Simulation summary

compound, space group, functional, surface energy [J/m^2]
TiMnBi2O6(110) surface, "Pc, #7", r2SCAN+U, 0.9